DFT results

formula  system  method  closest bonding distance of adsorbate Ru to surface Co [angstrom]
tricarbonyl(1,3-cyclohexadiene)ruthenium adsorbed on bare Co(0001)  coverage 1.19 per nm², intact  rev-vdW-DF2  2.54